First-principles data

Formula; Space group; Method; Remark; Distance from V to its farthest first-shell neighbor [Å]
Mo2NbO8V; Pmmm; DFT (r2SCAN); doubtful; 1.974